1. La4CSb2 [I4/mmm]: r2SCAN+rVV10 La 5d partial density of states at the Fermi level per eV per La atom 1.11, La 4f partial density of states at the Fermi level per eV per La atom 0.14, C 2p partial density of states at the Fermi level per eV per C atom 0.19, Sb 5s partial density of states at the Fermi level per eV per Sb atom 0.009, Sb 5p partial density of states at the Fermi level per eV per Sb atom 0.11
2. Y₂Pd₆Sb₃ [P-62m]: DFT-r2SCAN Y 4d partial density of states at the Fermi level per eV per Y atom 0.61, Pd 4d partial density of states at the Fermi level per eV per Pd atom 0.25, Sb 5s partial density of states at the Fermi level per eV per Sb atom 0.029, Sb 5p partial density of states at the Fermi level per eV per Sb atom 0.29
3. Sc₁₁Pd₄Au₉ [Cmmm]: DFT-r2SCAN Sc 3d partial density of states at the Fermi level per eV per Sc atom 0.84, Pd 4d partial density of states at the Fermi level per eV per Pd atom 0.095, Au 5d partial density of states at the Fermi level per eV per Au atom 0.089
4. La₃Ni₄Ga₄ [I-43m]: DFT-r2SCAN La 5d partial density of states at the Fermi level per eV per La atom 0.72, La 4f partial density of states at the Fermi level per eV per La atom 0.065, Ni 3d partial density of states at the Fermi level per eV per Ni atom 0.52, Ga 4s partial density of states at the Fermi level per eV per Ga atom 0.015, Ga 4p partial density of states at the Fermi level per eV per Ga atom 0.36
5. Mg4Ag5 [P63/mcm]: DFT-r2SCAN Ag 4d partial density of states at the Fermi level per eV per Ag atom 0.024
6. Cu₂ZnGaS₄ [I-42m]: DFT-r2SCAN Cu 3d partial density of states at the Fermi level per eV per Cu atom 1.09, Zn 3d partial density of states at the Fermi level per eV per Zn atom 0.032, Ga 4s partial density of states at the Fermi level per eV per Ga atom 0.005, Ga 4p partial density of states at the Fermi level per eV per Ga atom 0.033, S 3p partial density of states at the Fermi level per eV per S atom 0.67
7. Tm₃InN [Pm-3m]: DFT-r2SCAN Tm 5d partial density of states at the Fermi level per eV per Tm atom 0.58, In 5s partial density of states at the Fermi level per eV per In atom 0.001, In 5p partial density of states at the Fermi level per eV per In atom 0.011, N 2p partial density of states at the Fermi level per eV per N atom 0.030
8. LaPd4Bi4 [I4/m]: r2SCAN+rVV10 La 5d partial density of states at the Fermi level per eV per La atom 0.47, La 4f partial density of states at the Fermi level per eV per La atom 0.052, Pd 4d partial density of states at the Fermi level per eV per Pd atom 0.24, Bi 6s partial density of states at the Fermi level per eV per Bi atom 0.033, Bi 6p partial density of states at the Fermi level per eV per Bi atom 0.55
9. Y₁₂Co₆Zn [Im-3]: DFT-r2SCAN Y 4d partial density of states at the Fermi level per eV per Y atom 0.93, Co 3d partial density of states at the Fermi level per eV per Co atom 0.71, Zn 3d partial density of states at the Fermi level per eV per Zn atom 0.005
10. SrPd2Ge [P63/mmc]: DFT-r2SCAN Sr 4d partial density of states at the Fermi level per eV per Sr atom 0.34, Pd 4d partial density of states at the Fermi level per eV per Pd atom 0.28, Ge 4s partial density of states at the Fermi level per eV per Ge atom 0.041, Ge 4p partial density of states at the Fermi level per eV per Ge atom 0.70
11. Sc6CoNi2 [Immm]: DFT-r2SCAN Sc 3d partial density of states at the Fermi level per eV per Sc atom 0.78, Co 3d partial density of states at the Fermi level per eV per Co atom 0.27, Ni 3d partial density of states at the Fermi level per eV per Ni atom 0.26
12. La3Y [I4/mmm]: DFT-r2SCAN La 5d partial density of states at the Fermi level per eV per La atom 1.42, La 4f partial density of states at the Fermi level per eV per La atom 0.15, Y 4d partial density of states at the Fermi level per eV per Y atom 1.29
13. Ti₄CSb [C2/c]: DFT-r2SCAN Ti 3d partial density of states at the Fermi level per eV per Ti atom 0.90, C 2p partial density of states at the Fermi level per eV per C atom 0.068, Sb 5s partial density of states at the Fermi level per eV per Sb atom 0.015, Sb 5p partial density of states at the Fermi level per eV per Sb atom 0.083
14. Sr₂Cu₄AuSb₃ [P-4m2]: DFT-r2SCAN Sr 4d partial density of states at the Fermi level per eV per Sr atom 0.21, Cu 3d partial density of states at the Fermi level per eV per Cu atom 0.11, Au 5d partial density of states at the Fermi level per eV per Au atom 0.067, Sb 5s partial density of states at the Fermi level per eV per Sb atom 0.019, Sb 5p partial density of states at the Fermi level per eV per Sb atom 0.41
15. Zr₂TaIr₃ [Immm]: DFT-r2SCAN Zr 4d partial density of states at the Fermi level per eV per Zr atom 0.26, Ta 5d partial density of states at the Fermi level per eV per Ta atom 0.24, Ir 5d partial density of states at the Fermi level per eV per Ir atom 0.21
16. W8Cr [I4/mmm]: DFT-r2SCAN W 5d partial density of states at the Fermi level per eV per W atom 0.31, Cr 3d partial density of states at the Fermi level per eV per Cr atom 0.60
17. kagome Fe3Sn2 [R-3m]: DFT-r2SCAN Fe 3d partial density of states at the Fermi level per eV per Fe atom 0.61, Sn 5s partial density of states at the Fermi level per eV per Sn atom 0.048, Sn 5p partial density of states at the Fermi level per eV per Sn atom 0.29
18. Ni2Zn3 [R-3m]: DFT-r2SCAN Ni 3d partial density of states at the Fermi level per eV per Ni atom 0.39, Zn 3d partial density of states at the Fermi level per eV per Zn atom 0.008
19. Ba₂LaYS₄ [P2/m]: r2SCAN+rVV10 Ba 5d partial density of states at the Fermi level per eV per Ba atom 0.53, La 5d partial density of states at the Fermi level per eV per La atom 0.76, La 4f partial density of states at the Fermi level per eV per La atom 0.12, Y 4d partial density of states at the Fermi level per eV per Y atom 0.67, S 3p partial density of states at the Fermi level per eV per S atom 0.049
20. Ti₅O [C2/c]: DFT-r2SCAN Ti 3d partial density of states at the Fermi level per eV per Ti atom 0.70, O 2p partial density of states at the Fermi level per eV per O atom 0.020
21. Mg₂CuZn₂ [Cmc2₁]: DFT-r2SCAN Cu 3d partial density of states at the Fermi level per eV per Cu atom 0.041, Zn 3d partial density of states at the Fermi level per eV per Zn atom 0.004
22. Co2Ni8Zn [C2/m]: DFT-r2SCAN Co 3d partial density of states at the Fermi level per eV per Co atom 0.86, Ni 3d partial density of states at the Fermi level per eV per Ni atom 0.79, Zn 3d partial density of states at the Fermi level per eV per Zn atom 0.015
23. Mg3Pd2AuIn3 [P-62m]: DFT-r2SCAN Pd 4d partial density of states at the Fermi level per eV per Pd atom 0.12, Au 5d partial density of states at the Fermi level per eV per Au atom 0.038, In 5s partial density of states at the Fermi level per eV per In atom 0.054, In 5p partial density of states at the Fermi level per eV per In atom 0.37
24. σ-Nb₂Al: DFT-r2SCAN Nb 4d partial density of states at the Fermi level per eV per Nb atom 0.77, Al 3p partial density of states at the Fermi level per eV per Al atom 0.13
25. Mg₃Ni₂Sn [Fd-3m]: DFT-r2SCAN Ni 3d partial density of states at the Fermi level per eV per Ni atom 0.60, Sn 5s partial density of states at the Fermi level per eV per Sn atom 0.040, Sn 5p partial density of states at the Fermi level per eV per Sn atom 0.66
26. Y5Au2Si2 [Cmce]: DFT-r2SCAN Y 4d partial density of states at the Fermi level per eV per Y atom 0.89, Au 5d partial density of states at the Fermi level per eV per Au atom 0.062, Si 3p partial density of states at the Fermi level per eV per Si atom 0.31
27. Mn₂Co₄GaSi [R-3m]: DFT-r2SCAN Mn 3d partial density of states at the Fermi level per eV per Mn atom 0.49, Co 3d partial density of states at the Fermi level per eV per Co atom 0.42, Ga 4s partial density of states at the Fermi level per eV per Ga atom 0.016, Ga 4p partial density of states at the Fermi level per eV per Ga atom 0.13, Si 3p partial density of states at the Fermi level per eV per Si atom 0.14
28. CaAg₃Ga₂ [Cmmm]: DFT-r2SCAN Ca 3d partial density of states at the Fermi level per eV per Ca atom 0.43, Ag 4d partial density of states at the Fermi level per eV per Ag atom 0.053, Ga 4s partial density of states at the Fermi level per eV per Ga atom 0.069, Ga 4p partial density of states at the Fermi level per eV per Ga atom 0.42
29. La₂SnBi₅ [Cmmm]: r2SCAN+rVV10 La 5d partial density of states at the Fermi level per eV per La atom 0.41, La 4f partial density of states at the Fermi level per eV per La atom 0.18, Sn 5s partial density of states at the Fermi level per eV per Sn atom 0.082, Sn 5p partial density of states at the Fermi level per eV per Sn atom 0.46, Bi 6s partial density of states at the Fermi level per eV per Bi atom 0.037, Bi 6p partial density of states at the Fermi level per eV per Bi atom 0.46
30. Co₂Ir₃ [R-3m]: DFT-r2SCAN Co 3d partial density of states at the Fermi level per eV per Co atom 1.13, Ir 5d partial density of states at the Fermi level per eV per Ir atom 0.77
31. La2Os2Cl [P63/mmc]: r2SCAN+rVV10 La 5d partial density of states at the Fermi level per eV per La atom 0.49, La 4f partial density of states at the Fermi level per eV per La atom 0.082, Os 5d partial density of states at the Fermi level per eV per Os atom 0.83, Cl 3p partial density of states at the Fermi level per eV per Cl atom 0.018
32. Mg₂Pt₂Zn₃ [C2/m]: DFT-r2SCAN Pt 5d partial density of states at the Fermi level per eV per Pt atom 0.13, Zn 3d partial density of states at the Fermi level per eV per Zn atom 0.005